Simulation summary

Within MS-PBEl, Al₂GeTe [#122] is found to have a calculated energy gap of 1.33 eV.

The (010) surface plane of InAl₂P₃ [#9] (5.9 Å thick layer) was studied in N12, where its calculated energy gap equals 0.75 eV.

PtAuCuIn [#119] was studied in LDA, where its calculated energy gap equals 0.00 eV.

The (10-10) surface of Cu3Ge [P63/mmc] (13.6 Å film) was studied in HSE12s, where its calculated energy gap equals 0.00 eV.

Within HSE06, the (001) surface plane of Pd₅Al₂ [#15] (3.6 Å thick layer) is found to have a calculated energy gap of 0.00 eV.

Zr₄Fe₂As₃ [#38] was studied in HSE06, where its calculated energy gap equals 0.00 eV.

Within r2SCAN, Al5GaP4As2 [Cm] is found to have a calculated energy gap of 1.70 eV.

The (001) surface plane of RuRh₂ [#139] (17.0 Å thick layer) was studied in HISS, where its calculated energy gap equals 0.00 eV.